monoclinic BiLaCs2S4 in P2/m, no. 10 / PET-OMat-S (machine-learned potential) / bulk modulus B: 36 GPa
tetragonal AlGa4Sb5 in I-4m2, no. 119 / DFT (PBEsol) / bulk modulus B: 52 GPa